Calculated properties

GGA-PBEsol predicts that NbRuCo in Imma (+2% biaxial strain in the (100) plane, other dimensions held) has a calculated energy gap of 0.00 eV.
r2SCAN meta-GGA predicts that LaYAlGaO6 in R3 (-1.5% biaxial strain in the (0001) plane) has a calculated energy gap of 5.48 eV.
GGA-PBE gives rhombohedral AlGaP<sub>2</sub> in R3m, No. 160 a D<sub>calc</sub> of 3.157 g/cm3, an avg. NN distance r<sub>NN</sub> of 2.382 Å, a lattice parameter a of 3.893 Å, a lattice parameter c of 19.07 Å and an average of the 4 shortest interatomic distances from the Ga site of 2.387 Å.
DFT-LDA predicts that cubic perovskite BaO<sub>3</sub>Ru has a spin polarization near the Fermi level of 0.72 %.
HSEsol predicts that a freestanding sheet of MgO<sub>2</sub>Sn (remark: doubtful) has an ionisation energy of 4.42 eV.
GGA-PBE gives rhombohedral Cd<sub>2</sub>SeTe in R-3m, No. 166 a cell volume per atom of 26.2 Å3/atom.
PET-OMAD-S (machine-learned potential) gives trigonal As<sub>2</sub>Ga<sub>3</sub>Sb in P3m1, No. 156 a G<sub>VRH</sub> of 34.08 GPa, a Hill-averaged Young's modulus of 85.11 GPa, an elastic stiffness coefficient c<sub>11</sub> of 106.6 GPa, an elastic stiffness coefficient c<sub>12</sub> of 33.13 GPa, an elastic stiffness coefficient c<sub>13</sub> of 27.90 GPa and an elastic stiffness coefficient c<sub>33</sub> of 116.8 GPa.
PBE+D3(BJ) gives In2TeSe in Cm (Cm order with 41% unlike pairs) a D<sub>calc</sub> of 5.594 g/cm3, an avg. NN distance r<sub>NN</sub> of 2.726 Å, a lattice parameter a of 21.71 Å, a lattice parameter b of 4.187 Å, a lattice parameter c of 8.876 Å and a conventional unit cell angle β of 105.7 deg.
GGA-PBE predicts that MoSi2-type HfPd<sub>2</sub> (+0.8% equibiaxial strain in (001)) (remark: without LO-TO splitting) has a highest-frequency Γ mode without LO–TO splitting of 186 cm^-1.
GFN1-xTB (tight binding) predicts that W4S3Se5 in Cm (-3% uniaxial strain along [010]) has a calculated energy gap of 1.42 eV.
HSE06@PBE gives orthorhombic NbO<sub>5</sub>Ta in Pmc2<sub>1</sub>, No. 26 (+1.5% strain along [010], no Poisson relaxation) a calculated energy gap of 4.56 eV.
r2SCAN meta-GGA gives monoclinic AlAs<sub>2</sub>Ga in Cm, No. 8 a calculated energy gap of 1.28 eV.
EAM (force field) predicts that rhombohedral Co<sub>8</sub>Ti<sub>3</sub>W in R3m, No. 160 (remark: without LO-TO splitting) has a highest-frequency Γ mode without LO–TO splitting of 421 cm^-1.
SevenNet-l3i5 (machine-learned potential) gives tetragonal In<sub>6</sub>LaSc in P4/mmm, No. 123 (+2.4% equibiaxial strain in (001)) a cell volume per atom of 25.7 Å3/atom.
PBE+D3(BJ) predicts that GaNbS4 in P-6m2 has a D<sub>calc</sub> of 4.402 g/cm3, an avg. NN distance r<sub>NN</sub> of 2.460 Å, a lattice parameter a of 3.378 Å, a lattice parameter c of 11.11 Å and an average of the 6 shortest interatomic distances from the Ga site of 2.442 Å.
SevenNet-0 (machine-learned potential) gives monoclinic AlCu<sub>2</sub>InO<sub>4</sub> in C2/m, No. 12 (-0.5% equibiaxial strain in (001)) a wavenumber of the lowest-lying optical phonon at the Brillouin zone centre (negative if imaginary) of 98.86 cm^-1.